Calculated properties

At the r²SCAN ΔSCF on r²SCAN+rVV10 geometries level, a C atom (in a molecule with no bond to the surface; bonded to H, 2 C and Co; one of 5 alike) of intact adsorbed CoCp(CO)2 on α-cristobalite SiO₂(101) slab with single (Q3) silanols at a coverage of 4.9 nm⁻² (adsorption density 0.61 nm⁻²) (remark: not checked against measurements) shows a core-level C 1s binding-energy shift (relative to C bonded to H, 2 C and Co in gaseous CoCp(CO)2) of -0.04 eV, an initial-state part of the C 1s shift (relative to C bonded to H, 2 C and Co in gaseous CoCp(CO)2) of 0.62 eV and a final-state (screening) part of the C 1s shift (relative to C bonded to H, 2 C and Co in gaseous CoCp(CO)2) of -0.66 eV. At the r²SCAN ΔSCF on r²SCAN+rVV10 geometries level, a C atom (bonded to 2 H and 2 C; one of 2 alike) of intact adsorbed trimethyl(pyrrolidino)silane on uncovered (0001) face of ruthenium (adsorption density 0.99 nm⁻²) (remark: not checked against measurements; the hole is probably overscreened in this small cell) shows a core-level C 1s binding-energy shift (relative to C bonded to 2 H and 2 C in gaseous SiMe3(NC4H8), after adding the adsorbate-free surface's work function) of -0.01 eV and a final-state (screening) part of the C 1s shift (relative to C bonded to 2 H and 2 C in gaseous SiMe3(NC4H8), after adding the adsorbate-free surface's work function) of -1.86 eV. According to r²SCAN ΔSCF on r²SCAN+rVV10 geometries, a C atom (in C3H6O2; bonded to 3 H and C) of reacted EtCOOH (inserted into a surface Si-Si bond) on Si(100)-(2×1):H with H–Si–Si–H dimers (adsorption density 0.85 nm⁻²) (remark: not checked against measurements; other products may be lower) has a core-level C 1s binding-energy shift (relative to C bonded to 3 H and C in gaseous EtCOOH) of -0.96 eV, an initial-state part of the C 1s shift (relative to C bonded to 3 H and C in gaseous EtCOOH) of 0.47 eV and a final-state (screening) part of the C 1s shift (relative to C bonded to 3 H and C in gaseous EtCOOH) of -1.43 eV. At the r²SCAN ΔSCF on r²SCAN+rVV10 geometries level, a C atom (bonded to 2 H and 2 C; one of 2 alike) of intact adsorbed Ru(EtCp)2 on bare (-111) surface of monoclinic HfO₂ (adsorption density 0.76 nm⁻²) (remark: not checked against measurements) shows a core-level C 1s binding-energy shift (relative to C bonded to 2 H and 2 C in gaseous Ru(EtCp)2) of -0.01 eV, an initial-state part of the C 1s shift (relative to C bonded to 2 H and 2 C in gaseous Ru(EtCp)2) of 0.83 eV and a final-state (screening) part of the C 1s shift (relative to C bonded to 2 H and 2 C in gaseous Ru(EtCp)2) of -0.84 eV. At the HSE06 ΔSCF on r²SCAN+rVV10 geometries level, a C atom (bonded to H, 2 C and Pt, and to Al of the surface) of intact adsorbed Pt(MeCp)Me3 on clean α-Al₂O₃(0001) surface (adsorption density 0.73 nm⁻²) (remark: not checked against measurements) shows a core-level C 1s binding-energy shift (relative to C bonded to H, 2 C and Pt in gaseous Pt(MeCp)Me3, 1.43, 1.43 and 2.33 Å from its heavy neighbours) of 0.13 eV.